Calculated properties

Ca4ScMg5 (space group P4/mmm) was studied in DFT (r2SCAN), where its heat of formation equals -0.06 eV atom⁻¹.
KVO(PO4) (space group Pna21) was studied in r2SCAN+U, where its heat of formation equals -2.59 eV atom⁻¹.
Within r2SCAN+rVV10, Cs4AuIBr2 (space group P2/m) is found to have a heat of formation of -1.49 eV atom⁻¹.
Within DFT (r2SCAN), BaY3F11 (space group P-1) is found to have a heat of formation of -4.40 eV atom⁻¹.
Within r2SCAN+rVV10, Li3PaI2Cl6 (space group C2/m) is found to have a heat of formation of -1.86 eV atom⁻¹.
Li3SrCuN2 (space group I41md) was studied in DFT (r2SCAN), where its heat of formation equals -0.49 eV atom⁻¹.
KSrSb (space group P4/nmm) was studied in r2SCAN+rVV10, where its heat of formation equals -0.92 eV atom⁻¹.
C21H14INO2S (space group P-1) was studied in r2SCAN+rVV10, where its heat of formation equals 0.00 eV atom⁻¹.
Within r2SCAN+rVV10, C4H12O10Sr (space group P-1) is found to have a heat of formation of -1.18 eV atom⁻¹.
Within r2SCAN+rVV10, Ba6Bi2SbP (space group P21/c) is found to have a heat of formation of -1.19 eV atom⁻¹.
Cu7AgAu4 (space group C2/m) was studied in DFT (r2SCAN), where its heat of formation equals 0.04 eV atom⁻¹.
Tl3AgBe2F8 (space group P-3m1) was studied in DFT (r2SCAN), where its heat of formation equals -2.53 eV atom⁻¹.